ordered Mg0.5Zn1.5IrSi (No. 156) by DFT (r2SCAN) → elastic stiffness C11 306 GPa, elastic stiffness C12 169 GPa, elastic stiffness C13 56.1 GPa, elastic stiffness C33 234 GPa, elastic stiffness C44 63.1 GPa, elastic stiffness C14 -4.8 GPa